Simulation summary

| Compound | Space group | System | Theory | Remark | Result |
|---|---|---|---|---|---|
| Fe<sub>3</sub>Rh | #59 | - | MACE-MPA-0 (machine-learned potential) | without LO-TO splitting | top zone-centre optical mode 179 cm⁻¹ |
| Mn<sub>3</sub>STe<sub>2</sub> | #156 | - | DFT (PBEsol) | - | volume 27 A^3/atom |
| Al2Zr2Se3S3 | Pm | - | DFT (PBEsol) | - | softest optical mode frequency at q = 0 (negative if unstable) 92.60 cm⁻¹ |
| titanium diselenide | #186 | at 2 GPa | HSE06+D3(BJ) | doubtful: the average over energy may be far from the value at the Fermi level itself, and can even change the other way | DOS within ~0.2 eV of E<sub>F</sub> 0.151 states/eV per atom |
| AgCrP2S6 | P2/c | -1.2% uniaxial strain along [001] | rev-vdW-DF2 | not the ground state | maximum spin magnetic moment on a single atom 2.794 μ_B; E<sub>strain</sub> 0.923 meV atom⁻¹; uniaxial tensile stress (negative in compression) -1.139 GPa |
| BaCa2Cd | Cmcm | - | r2SCAN meta-GGA | - | DOS within ~0.2 eV of E<sub>F</sub> 1.091 states/eV per atom; Hill shear modulus 7.44 GPa; isotropic Young's modulus in the Voigt–Reuss–Hill (VRH) scheme 19.62 GPa; ν<sub>H</sub> 0.318; longitudinal sound speed in the polycrystalline material 2.905 km s⁻¹; speed of sound (shear waves, polycrystal) 1.500 km s⁻¹ |
| Cu<sub>2</sub>MgSiSSe<sub>3</sub> | #1 | P1 order with 50% unlike pairs | HSEsol | - | calculated bandgap 1.9 eV |
| RbIrPO6 | P312 | - | PBEsol+SOC | - | net magnetic moment μ 0.1 Bohr magnetons per atom |